[RPBE on rescaled r²SCAN geometries] cubic Al2Sc (space group Fd-3m, no. 227), suspended 0.8 nm diameter [110]-oriented nanowire, 15-atom Al10Sc5 repeat unit, axial transport at 300 K (remark: not checked against measurements): ballistic Landauer conductance = 2.11 G₀, ballistic conductance per unit cross-sectional area = 0.317 ×10¹⁵ S/m², ballistic G/A as a fraction of the bulk value = 0.595, conductivity relative to bulk at the same constant relaxation time = 0.336, majority-spin fraction of the ballistic conductance = 42 %
[RPBE on rescaled r²SCAN geometries] tetragonal titanium trialuminide (space group I4/mmm, no. 139), suspended 1.06 nm diameter [001]-oriented nanowire, Al3Ti-type (D022), 48 atoms per axial period, composition Al36Ti12, 300 K, transport along the wire (remark: not checked against measurements; partly reconstructed from the ideal cut; functionals differ widely on its moments): ballistic Landauer conductance = 3.45 G₀, ballistic conductance per unit cross-sectional area = 0.297 ×10¹⁵ S/m², ballistic G/A as a fraction of the bulk value = 0.607, conductivity relative to bulk at the same constant relaxation time = 0.450, majority-spin fraction of the ballistic conductance = 48 %
[r2SCAN] cubic Mo3Al (space group Pm-3n, no. 223), suspended 0.97 nm diameter [100]-oriented nanowire, 24-atom Al6Mo18 repeat unit, axial transport at 300 K (remark: not checked against measurements; magnetic here, unlike the bulk, perhaps spuriously; functionals differ widely on its moments): ballistic Landauer conductance = 4.48 G₀, ballistic conductance per unit cross-sectional area = 0.472 ×10¹⁵ S/m², ballistic G/A as a fraction of the bulk value = 0.820, conductivity relative to bulk at the same constant relaxation time = 0.551, majority-spin fraction of the ballistic conductance = 58 %
[r2SCAN] cubic osmium monosilicide (space group Pm-3m, no. 221), suspended 0.44 nm diameter [111]-oriented nanowire, 6-atom Os3Si3 repeat unit, axial transport at 300 K (remark: not checked against measurements; magnetic here, unlike the bulk, perhaps spuriously): ballistic Landauer conductance = 3.00 G₀, ballistic conductance per unit cross-sectional area = 1.55 ×10¹⁵ S/m², ballistic G/A as a fraction of the bulk value = 3.30, conductivity relative to bulk at the same constant relaxation time = 2.52, majority-spin fraction of the ballistic conductance = 50 %
[r2SCAN] tetragonal tungsten disilicide (space group I4/mmm, no. 139), suspended 2 nm diameter [110]-oriented nanowire, 106-atom W36Si70 repeat unit, axial transport at 300 K (remark: not checked against measurements): ballistic Landauer conductance = 8.65 G₀, ballistic conductance per unit cross-sectional area = 0.214 ×10¹⁵ S/m², ballistic G/A as a fraction of the bulk value = 1.63, conductivity relative to bulk at the same constant relaxation time = 0.463
[r2SCAN] NbSi2 (space group P6222), free-standing 0.58 nm diameter [10-10] nanowire, 15 atoms per repeat, as Nb5Si10, 300 K, current along the wire (remark: not checked against measurements; partly reconstructed from the ideal cut): ballistic Landauer conductance = 0.986 G₀, ballistic conductance per unit cross-sectional area = 0.289 ×10¹⁵ S/m², ballistic G/A as a fraction of the bulk value = 0.841, conductivity relative to bulk at the same constant relaxation time = 0.435
[PBEsol on rescaled r²SCAN geometries] cubic zirconium nitride (space group Fm-3m, no. 225), suspended 1.03 nm diameter [100]-oriented nanowire, 32-atom Zr16N16 repeat unit, axial transport at 300 K (remark: not checked against measurements): ballistic Landauer conductance = 10.5 G₀, ballistic conductance per unit cross-sectional area = 0.979 ×10¹⁵ S/m², ballistic G/A as a fraction of the bulk value = 0.925, conductivity relative to bulk at the same constant relaxation time = 0.553
[PBEsol on rescaled r²SCAN geometries] cubic hafnium nitride (space group Fm-3m, no. 225), suspended 0.43 nm diameter [111]-oriented nanowire, 10-atom Hf5N5 repeat unit, axial transport at 300 K (remark: not checked against measurements): ballistic conductance at E − E_F = -0.2 eV = 0.413 G₀, ballistic conductance at E − E_F = -0.1 eV = 0.174 G₀, ballistic conductance at E − E_F = +0.1 eV = 0.107 G₀, ballistic conductance at E − E_F = +0.2 eV = 0.381 G₀